DFT results

According to DFT-PBEsol, tetragonal intermetallic Pd₃CuIn₂ (P4/mmm) has an E_f of -0.41 eV per atom.
At the rVV10 level, a freestanding sheet of monoclinic In₂GaTeSe₂ (Cm) (1 layer) shows a computed band-gap energy of 1.16 eV.